amorphous InGaO_x (In/Ga = 3/1), O atom (neighbours Ga at 1.90 Å (which has 6 O), In at 2.15 Å (5 O), In at 2.29 Å (6 O)), quenched, defect-free, sample ID 6, 1 eV broadening applied, energy calibrant: measured ZnO peak by r2SCAN with half a core hole (remark: not checked against measurements; a learned potential made the glass) → X-ray absorption cross-section σ at O K-edge peak 1 of 3 0.79 Mb, oxygen K-edge photoabsorption cross section at peak 2 of 3 0.83 Mb, O K-edge NEXAFS cross section at the 3rd of 3 maxima 0.97 Mb
amorphous InZnO_x (In/Zn = 1/2), O atom (neighbours Zn at 1.92 Å (which has 4 O), Zn at 1.98 Å (5 O), In at 2.07 Å (6 O)), quenched, defect-free, sample ID 3, 1 eV broadening applied, energy calibrant: measured ZnO peak by r2SCAN with half a core hole (remark: not checked against measurements; a learned potential made the glass) → X-ray absorption cross-section σ at O K-edge peak 1 of 3 1.21 Mb, oxygen K-edge photoabsorption cross section at peak 2 of 3 0.69 Mb, O K-edge NEXAFS cross section at the 3rd of 3 maxima 0.58 Mb
amorphous InZnO_x (In/Zn = 2/1), O atom (neighbours Zn at 1.96 Å (which has 4 O), Zn at 2.01 Å (5 O), In at 2.09 Å (5 O), In at 2.52 Å (6 O)), quenched, defect-free, sample ID 2, 1 eV broadening applied, energy calibrant: measured ZnO peak by r2SCAN with half a core hole (remark: not checked against measurements; a learned potential made the glass) → oxygen K-shell absorption cross-section σ at the spectrum's only peak 1.28 Mb
amorphous InGaZnO4 of low density (5.24 g/cm³), mean spectrum of 8 random O atoms, defect-free, quenched sample 5, 1 eV broadening, energy scale calibrated to ZnO's measured peak by r2SCAN with a full core hole (remark: not checked against measurements; a learned potential made the glass) → oxygen K-shell absorption cross-section σ at the spectrum's only peak 0.94 Mb
amorphous InGaO_x (In/Ga = 1/5), O atom (neighbours Ga at 1.77 Å (which has 4 O), Ga at 1.82 Å (3 O); 2.96 Å from the defect) at an O vacancy (charge 0; the missing O was bonded to 3 Ga; nearest metals Ga at 1.5 Å, Ga at 1.5 Å, Ga at 3.4 Å, Ga at 3.7 Å and Ga at 3.7 Å), broadening of 1 eV, energy axis shifted so the ZnO peak matches experiment by LAK with a full core hole on r2SCAN geometries (remark: not checked against measurements; a learned potential made the glass; includes a lasting rearrangement of the glass) → X-ray absorption cross-section σ at O K-edge peak 1 of 5 0.69 Mb, oxygen K-edge photoabsorption cross section at peak 2 of 5 0.73 Mb, O K-edge NEXAFS cross section at the 3rd of 5 maxima 0.68 Mb, cross section at the 4th of 5 maxima in the O K-edge XANES 0.55 Mb, cross section at the 5th of 5 maxima in the O K-edge XANES 0.48 Mb
amorphous multicomponent oxide with In, Ga and Zn cations in a mole ratio of 1:1:2, O atom (neighbours Zn at 1.96 Å (which has 4 O), Zn at 2.04 Å (4 O), In at 2.15 Å (6 O), In at 2.15 Å (5 O)), quenched, defect-free, sample ID 6, 1 eV broadening applied, energy calibrant: measured ZnO peak by r2SCAN with a full core hole (remark: not checked against measurements; a learned potential made the glass) → X-ray absorption cross-section σ at O K-edge peak 1 of 4 0.81 Mb, oxygen K-edge photoabsorption cross section at peak 2 of 4 0.97 Mb, O K-edge NEXAFS cross section at the 3rd of 4 maxima 0.40 Mb, cross section at the 4th of 4 maxima in the O K-edge XANES 0.40 Mb
amorphous multicomponent oxide with In, Ga and Zn cations in a mole ratio of 1:4:1, O atom (neighbours Ga at 1.89 Å (which has 5 O), Ga at 1.94 Å (6 O), In at 2.10 Å (6 O)), quenched, defect-free, sample ID 4, 1 eV broadening applied, energy calibrant: measured ZnO peak by r2SCAN with half a core hole (remark: not checked against measurements; a learned potential made the glass) → X-ray absorption cross-section σ at O K-edge peak 1 of 3 0.95 Mb, oxygen K-edge photoabsorption cross section at peak 2 of 3 1.06 Mb, O K-edge NEXAFS cross section at the 3rd of 3 maxima 0.91 Mb
amorphous GaZnO_x (Ga/Zn = 5/1), O atom (neighbours Ga at 1.81 Å (which has 4 O), Ga at 1.91 Å (3 O), Zn at 1.94 Å (4 O); 3.16 Å from the defect) at an O vacancy (charge 0; the missing O was bonded to 3 Ga; nearest metals Ga at 1.6 Å, Ga at 1.6 Å, Ga at 2.9 Å, Zn at 3.7 Å and Ga at 3.7 Å), broadening of 1 eV, energy axis shifted so the ZnO peak matches experiment by LAK with a full core hole on r2SCAN geometries (remark: not checked against measurements; a learned potential made the glass) → X-ray absorption cross-section σ at O K-edge peak 1 of 3 0.92 Mb, oxygen K-edge photoabsorption cross section at peak 2 of 3 1.04 Mb, O K-edge NEXAFS cross section at the 3rd of 3 maxima 0.35 Mb
amorphous InZnO_x (In/Zn = 5/1), O atom (neighbours Zn at 1.86 Å (which has 4 O), Zn at 2.01 Å (5 O), In at 2.12 Å (5 O), In at 2.27 Å (5 O); 2.72 Å from the defect) at an O vacancy (charge 0; the missing O was bonded to 2 In and 2 Zn; nearest metals In at 1.6 Å, Zn at 1.9 Å, In at 2.2 Å, Zn at 2.7 Å and In at 3.8 Å), broadening of 1 eV, energy axis shifted so the ZnO peak matches experiment by r2SCAN with half a core hole (remark: not checked against measurements; a learned potential made the glass; it may ionize in a larger cell) → X-ray absorption cross-section σ at O K-edge peak 1 of 3 1.01 Mb, oxygen K-edge photoabsorption cross section at peak 2 of 3 0.79 Mb, O K-edge NEXAFS cross section at the 3rd of 3 maxima 0.77 Mb
amorphous GaZnO_x (Ga/Zn = 1/2), O atom (neighbours Ga at 1.87 Å (which has 4 O), Zn at 1.97 Å (4 O), Zn at 2.00 Å (4 O), Zn at 2.17 Å (4 O)), quenched, defect-free, sample ID 1, 1 eV broadening applied, energy calibrant: measured ZnO peak by r2SCAN with half a core hole (remark: not checked against measurements; a learned potential made the glass) → X-ray absorption cross-section σ at O K-edge peak 1 of 3 1.31 Mb, oxygen K-edge photoabsorption cross section at peak 2 of 3 0.89 Mb, O K-edge NEXAFS cross section at the 3rd of 3 maxima 0.65 Mb
amorphous Ga-Zn oxide (Ga:Zn = 2:1), O atom (neighbours Ga at 1.81 Å (which has 4 O), Ga at 1.86 Å (5 O), Zn at 2.00 Å (4 O)), defect-free, quenched sample 1, 1 eV broadening, energy scale calibrated to ZnO's measured peak by r2SCAN with half a core hole (remark: not checked against measurements; a learned potential made the glass) → X-ray absorption cross-section σ at O K-edge peak 1 of 3 1.23 Mb, oxygen K-edge photoabsorption cross section at peak 2 of 3 0.70 Mb, O K-edge NEXAFS cross section at the 3rd of 3 maxima 0.65 Mb
amorphous InGaO_x (In/Ga = 1/1), O atom (neighbours In at 2.04 Å (which has 5 O), In at 2.07 Å (5 O), In at 2.10 Å (5 O); 2.58 Å from the defect) at an O vacancy (charge +2; the missing O was bonded to 3 In and 1 Ga; nearest metals In at 2.4 Å, In at 2.5 Å, Ga at 2.7 Å, In at 2.7 Å and Ga at 3.2 Å), broadening of 1 eV, energy axis shifted so the ZnO peak matches experiment by LAK with a full core hole on r2SCAN geometries (remark: not checked against measurements; a learned potential made the glass; the structure isn't a minimum in HSE06) → X-ray absorption cross-section σ at O K-edge peak 1 of 3 0.93 Mb, oxygen K-edge photoabsorption cross section at peak 2 of 3 0.73 Mb, O K-edge NEXAFS cross section at the 3rd of 3 maxima 0.47 Mb
amorphous multicomponent oxide with In, Ga and Zn cations in a mole ratio of 3:2:1, mean spectrum of 64 random O atoms, pristine, broadened by 1 eV, energies aligned to the experimental peak of ZnO by r2SCAN with half a core hole (remark: not checked against measurements; a learned potential made the glass) → X-ray absorption cross-section σ at O K-edge peak 1 of 2 0.88 Mb, oxygen K-edge photoabsorption cross section at peak 2 of 2 0.90 Mb
amorphous GaZnO_x (Ga/Zn = 1/5), O atom (neighbours Zn at 1.93 Å (which has 4 O), Zn at 1.94 Å (4 O), Zn at 1.96 Å (4 O), Zn at 2.06 Å (5 O); 3.55 Å from the defect) at an O vacancy (charge 0; the missing O was bonded to 4 Zn; nearest metals Zn at 1.5 Å, Zn at 1.6 Å, Zn at 2.3 Å, Zn at 2.4 Å and Zn at 3.6 Å), broadening of 1 eV, energy axis shifted so the ZnO peak matches experiment by r2SCAN with a full core hole (remark: not checked against measurements; a learned potential made the glass) → X-ray absorption cross-section σ at O K-edge peak 1 of 2 0.88 Mb, oxygen K-edge photoabsorption cross section at peak 2 of 2 0.94 Mb
amorphous multicomponent oxide with In, Ga and Zn cations in a mole ratio of 2:3:1, O atom (neighbours Ga at 1.82 Å (which has 4 O), Ga at 1.86 Å (4 O), Zn at 1.91 Å (3 O); 3.62 Å from the defect) at an O vacancy (charge 0; the missing O was bonded to 2 Ga and 1 Zn; nearest metals Ga at 0.9 Å, Ga at 2.0 Å, Zn at 2.2 Å, Zn at 2.9 Å and Ga at 3.2 Å), broadening of 1 eV, energy axis shifted so the ZnO peak matches experiment by r2SCAN with a full core hole (remark: not checked against measurements; a learned potential made the glass; includes a lasting rearrangement of the glass) → oxygen K-shell absorption cross-section σ at the spectrum's only peak 1.29 Mb
amorphous In-Ga-Zn oxide (In:Ga:Zn = 2:1:3), O atom (neighbours Zn at 1.92 Å (which has 4 O), Zn at 1.95 Å (4 O), In at 2.23 Å (6 O), Zn at 2.37 Å (5 O)), defect-free, quenched sample 7, 1 eV broadening, energy scale calibrated to ZnO's measured peak by LAK with a full core hole on r2SCAN geometries (remark: not checked against measurements; a learned potential made the glass) → X-ray absorption cross-section σ at O K-edge peak 1 of 2 1.11 Mb, oxygen K-edge photoabsorption cross section at peak 2 of 2 0.67 Mb